First-principles data

Calculations on tetragonal Mn4Co2GaSi in P-4m2, #115 (+2.4% biaxial strain in the (001) plane) with GGA-PBEsol (remark: doubtful) yield a near-Fermi-level density of states (DOS, window half-width ≈ 0.2 eV) of 0.602 states/eV per atom, a spin polarisation in the vicinity of the Fermi level of 85.42 %, a max. atomic spin moment ms of 2.639 μB, a strain energy of 10.72 meV per atom and an average in-plane stress (tensile positive) of 6.630 GPa. Calculations on tetragonal CrTa2CN2 in I4/mmm, #139 with GGA-PBEsol yield a near-Fermi-level density of states (DOS, window half-width ≈ 0.2 eV) of 0.377 states/eV per atom, a spin polarisation in the vicinity of the Fermi level of 12.78 %, a Voigt–Reuss–Hill shear modulus of 135.3 GPa, an isotropic Young's modulus in the Voigt–Reuss–Hill (VRH) scheme of 349.6 GPa, a C11 of 552.2 GPa and a C12 of 298.9 GPa. With r²SCAN, we obtain for monoclinic ScBiRu2O6 in C2/m, #12 a near-Fermi-level density of states (DOS, window half-width ≈ 0.2 eV) of 0.535 states/eV per atom. Calculations on LaCo in P63/mmc (-0.5% biaxial strain in the (0001) plane) with GGA-PBEsol yield a near-Fermi-level density of states (DOS, window half-width ≈ 0.2 eV) of 0.708 states/eV per atom, a Fermi velocity averaged over the Fermi surface of 3.697 10⁵ m/s, a spin polarisation in the vicinity of the Fermi level of -2.45 %, a max. atomic spin moment ms of 0.675 μB, an E_MAE (easy axis > 0) of -0.251 meV per atom and a volumetric magnetocrystalline anisotropy Kmc (positive for easy axis, negative for easy plane) of -1.883 MJ/m³. With r²SCAN, we obtain for tetragonal TiNb2C2 in P4/mbm, #127 a near-Fermi-level density of states (DOS, window half-width ≈ 0.2 eV) of 0.256 states/eV per atom. Calculations on cubic ZrCu4Ga in F-43m, #216 with SCAN yield a near-Fermi-level density of states (DOS, window half-width ≈ 0.2 eV) of 0.581 states/eV per atom. Calculations on 3R-tantalum(IV) sulfide (-0.5% biaxial strain in the (0001) plane) with rev-vdW-DF2 yield a near-Fermi-level density of states (DOS, window half-width ≈ 0.2 eV) of 0.769 states/eV per atom, a Fermi velocity averaged over the Fermi surface of 2.640 10⁵ m/s, a strain energy of 0.856 meV per atom and an average in-plane stress (tensile positive) of -1.336 GPa. Calculations on trigonal Ta2MoSe4Te2 in P3m1, #156 with HSE12s+SOC yield a near-Fermi-level density of states (DOS, window half-width ≈ 0.2 eV) of 0.408 states/eV per atom. Calculations on GaSb2Se in R3m (+5.4% shear strain between [0001] and [11-20]) with vdW-DF-cx yield a near-Fermi-level density of states (DOS, window half-width ≈ 0.2 eV) of 0.398 states/eV per atom, a Fermi velocity averaged over the Fermi surface of 6.798 10⁵ m/s, a strain energy of 1.312 meV per atom and a shearing stress (τ) of 0.540 GPa. With AM05, we obtain for Sr2ZrAu3Sb4 in P-4m2 (on the lattice of Sr2ZrPd3Sb4) a near-Fermi-level density of states (DOS, window half-width ≈ 0.2 eV) of 0.482 states/eV per atom. Calculations on rhombohedral BaPdAuGa in R3m, #160 (on the lattice of BaPdCuGa) with DFT-LDA yield a near-Fermi-level density of states (DOS, window half-width ≈ 0.2 eV) of 0.547 states/eV per atom and a Fermi velocity averaged over the Fermi surface of 5.676 10⁵ m/s. Calculations on WC-type niobium mononitride with MVS yield a near-Fermi-level density of states (DOS, window half-width ≈ 0.2 eV) of 0.068 states/eV per atom. Calculations on orthorhombic BiSb3S3Te3 in Imm2, #44 (at 6 GPa) with revTPSS yield a near-Fermi-level density of states (DOS, window half-width ≈ 0.2 eV) of 0.469 states/eV per atom. Calculations on orthorhombic MnCo2Zn3 in Cmmm, #65 (+0.5% biaxial strain in the (001) plane) with GGA-PBEsol yield a near-Fermi-level density of states (DOS, window half-width ≈ 0.2 eV) of 0.873 states/eV per atom, a spin polarisation in the vicinity of the Fermi level of -57.58 %, a max. atomic spin moment ms of 2.916 μB, a strain energy of 0.318 meV per atom and an average in-plane stress (tensile positive) of 0.752 GPa. Calculations on trigonal Zr3S3Se2Te in P3m1, #156 (-0.8% biaxial strain in the (0001) plane) with TM yield a near-Fermi-level density of states (DOS, window half-width ≈ 0.2 eV) of 0.197 states/eV per atom. With r2SCAN+SOC, we obtain for tetragonal Ca5Pb4Al in P4/mmm, #123 a near-Fermi-level density of states (DOS, window half-width ≈ 0.2 eV) of 0.370 states/eV per atom. Calculations on CrIr3 in P63/mmc (+2.25% uniaxial strain along [0001], other dimensions held) with MVS yield a near-Fermi-level density of states (DOS, window half-width ≈ 0.2 eV) of 0.833 states/eV per atom, a spin polarisation in the vicinity of the Fermi level of 26.63 % and a max. atomic spin moment ms of 2.512 μB. Calculations on hcp Al in P63/mmc (at 5 GPa) with HSE yield a near-Fermi-level density of states (DOS, window half-width ≈ 0.2 eV) of 0.343 states/eV per atom and a Fermi velocity averaged over the Fermi surface of 16.90 10⁵ m/s. Calculations on DyFe3B2 in P6/mmm (+2.25% shear strain between [11-20] and [0001]) with r²SCAN yield a near-Fermi-level density of states (DOS, window half-width ≈ 0.2 eV) of 0.928 states/eV per atom, a spin polarisation in the vicinity of the Fermi level of -73.02 % and a max. atomic spin moment ms of 4.630 μB. With HSE, we obtain for trigonal Nb4Mo2C3 in P3m1, #156 a near-Fermi-level density of states (DOS, window half-width ≈ 0.2 eV) of 0.331 states/eV per atom. Calculations on MnCu5As in P4/mmm with SCAN+rVV10 yield a near-Fermi-level density of states (DOS, window half-width ≈ 0.2 eV) of 0.428 states/eV per atom, a spin polarisation in the vicinity of the Fermi level of -14.70 % and a max. atomic spin moment ms of 4.094 μB. Calculations on tetragonal V2Fe3Al in P4/mmm, #123 with MGGAC yield a near-Fermi-level density of states (DOS, window half-width ≈ 0.2 eV) of 0.602 states/eV per atom, a spin polarisation in the vicinity of the Fermi level of 65.36 % and a max. atomic spin moment ms of 1.636 μB. Calculations on MoSi4C5 in R3m (+1% biaxial strain in the (0001) plane) with GGA-PBEsol yield a near-Fermi-level density of states (DOS, window half-width ≈ 0.2 eV) of 0.134 states/eV per atom, a strain energy of 3.603 meV per atom and an average in-plane stress (tensile positive) of 5.356 GPa. Calculations on YTaPb in P4/nmm (on the lattice of YTaGe) with HSE yield a near-Fermi-level density of states (DOS, window half-width ≈ 0.2 eV) of 0.646 states/eV per atom. Calculations on hexagonal CrAl2 in P6/mmm, #191 with PBEsol+SOC yield a near-Fermi-level density of states (DOS, window half-width ≈ 0.2 eV) of 0.717 states/eV per atom. With TM, we obtain for tetragonal ZrHf4Co in P4/mmm, #123 (on the lattice of ZrTi4Co) a near-Fermi-level density of states (DOS, window half-width ≈ 0.2 eV) of 0.872 states/eV per atom. Calculations on orthorhombic MnB4 (manganese tetraboride) in Immm, #71 (+1.2% biaxial strain in the (100) plane) with v2-sregTM yield a near-Fermi-level density of states (DOS, window half-width ≈ 0.2 eV) of 0.119 states/eV per atom, a spin polarisation in the vicinity of the Fermi level of -18.04 % and a max. atomic spin moment ms of 0.620 μB. With r2SCAN+rVV10, we obtain for CoPt5Zn4 in P4/mmm (+1% biaxial strain in the (001) plane, other dimensions held) a near-Fermi-level density of states (DOS, window half-width ≈ 0.2 eV) of 0.328 states/eV per atom, a spin polarisation in the vicinity of the Fermi level of -30.91 % and a max. atomic spin moment ms of 2.263 μB. With GGA-PBEsol, we obtain for Ni3AuIn2 in P6/mmm a near-Fermi-level density of states (DOS, window half-width ≈ 0.2 eV) of 0.759 states/eV per atom. With HSE, we obtain for Re2MoTe6 in C2/m a near-Fermi-level density of states (DOS, window half-width ≈ 0.2 eV) of 0.438 states/eV per atom. With GGA-PBEsol, we obtain for trigonal Ag2NiSn in P3m1, #156 a near-Fermi-level density of states (DOS, window half-width ≈ 0.2 eV) of 0.388 states/eV per atom. With HSE12s, we obtain for Rh3Zn2Sb in P-3m1 (-2.4% uniaxial strain along [11-20]) a near-Fermi-level density of states (DOS, window half-width ≈ 0.2 eV) of 0.261 states/eV per atom.